DFT results

We ran DFT (r2SCAN) on chalcopyrite copper aluminum ditelluride and found that its enthalpy of formation is -0.43 eV atom⁻¹. When ZrCuSn (Pnma) is calculated with r2SCAN+rVV10, the enthalpy of formation is -0.46 eV atom⁻¹. We ran DFT (PBEsol) on γ-brass Ni<sub>2</sub>Zn<sub>11</sub> and found that its enthalpy of formation is -0.17 eV atom⁻¹. When HfCo<sub>4</sub>Al (F-43m) is calculated with DFT (r2SCAN), the enthalpy of formation is -0.28 eV atom⁻¹. When Sr3Te4 (C2/m) is calculated with r2SCAN+rVV10, the enthalpy of formation is -1.63 eV atom⁻¹. When NaGdTiO<sub>4</sub> (Pbcm) is calculated with DFT (r2SCAN), the enthalpy of formation is -3.22 eV atom⁻¹. When Zn<sub>15</sub>RhO<sub>16</sub> (Cm) is calculated with DFT (r2SCAN), the enthalpy of formation is -1.51 eV atom⁻¹. When In2GeS4 (C2/m) is calculated with DFT (r2SCAN), the enthalpy of formation is -0.55 eV atom⁻¹. We ran DFT (r2SCAN) on NaSr<sub>2</sub> (I4/mmm) and found that its enthalpy of formation is 0.01 eV atom⁻¹. When Ca2Pt7AlAs3 (I-4m2) is calculated with DFT (r2SCAN), the enthalpy of formation is -0.86 eV atom⁻¹. When YZrSn (I4/mmm) is calculated with r2SCAN+rVV10, the enthalpy of formation is -0.70 eV atom⁻¹. When NdZnSbO (P4/nmm) is calculated with r2SCAN+rVV10, the enthalpy of formation is -1.87 eV atom⁻¹.